* Mg2Pb3S3Se2 in R-3m: HSE06 calculated smallest valence-to-conduction band gap at the same k-point 1.392 eV
* AgP3O8(110) surface in C2/m, 8.2 Å film: HISS calculated smallest valence-to-conduction band gap at the same k-point 6.086 eV